Within MACE-MPA-0 (machine-learned potential), LiGaSn$_2$As$_4$ [I$\bar{4}$, No. 82] (external pressure of 3 GPa) is found to have a mean atomic volume of 25.0 A^3/atom.